crystal	space group	functional	net magnetization [μB/atom]
orthorhombic TiNiSi	Pnma	r2SCAN	0.00
Sr4Cu2ScInO6Se2	P21/m	r2SCAN	0.00
Ti2SnN	P63/mmc	OFR2	0.00
Hf2CAs2	P-3m1	r2SCAN	0.00
Mg3ZnO4	C2/m	HSE06	0.00
Al3NbN4	P63/mmc	r2SCAN	0.00
V2O5·3H2O	C2	r2SCAN+rVV10	0.00
ScTi5N4	Fddd	PBEsol	0.00
calcium hafnate	R-3	LDA	0.00
BeWN2	P63mc	HSE06	0.00
Ta2WMo2O14	R-3m	r2SCAN+rVV10	0.00
orpiment (arsenic trisulfide)	P21/c	r2SCAN+rVV10	0.00